Computed values

amorphous phase of In-Ga-Zn-O with 1:1:2 cation stoichiometry, Zn atom (bonded to 4 O; 3.19 Å from the defect) at an O vacancy holding two H (charge 0; as two H on metals; the missing O was bonded to 2 In and 2 Zn; nearest metals Zn at 1.8 Å, In at 2.2 Å, In at 2.4 Å, Zn at 3.0 Å and Ga at 3.4 Å)
functional: r2SCAN
remark: not checked against measurements; a learned potential made the glass; with the core hole its sign may differ
initial-state zinc 1s core-electron binding energy minus its mean value in the film without defects: -0.39 eV
initial-state Zn 1s core-level shift (CLS) from the same atom's binding energy in the pristine structure: -0.05 eV

I⁺ fragment ion production via e⁻ + SiClBr2I → SiClBr2 + I⁺ + 2e⁻ in the gas phase
functional: CCSD(T)//ωB97X-D3(BJ)
remark: not checked against measurements
reaction threshold energy from thermochemistry at 0 K: 13.22 eV

gas-phase dissociative ionization e⁻ + InMe2(iBu) → InMe2 + iBu⁺ (rearranged) + 2 e⁻
functional: ωB97M-V//ωB97X-D3(BJ)
remark: not checked against measurements
reaction threshold energy from thermochemistry at 0 K: 8.97 eV

molybdenum monophosphide (MoP) (P-6m2), freestanding 0.56-nm-thick (10-10)-oriented thin film, asymmetric slab of 4 atomic layers, P-terminated top surface, T = 300 K, transport along [1-210]
functional: r2SCAN
remark: not checked against measurements
ballistic conductance per unit width at E − E_F = -0.2 eV: 4.21 G₀/nm
ballistic conductance per unit width at E − E_F = -0.1 eV: 3.72 G₀/nm
ballistic conductance per unit width at E − E_F = +0.1 eV: 3.61 G₀/nm
ballistic conductance per unit width at E − E_F = +0.2 eV: 3.98 G₀/nm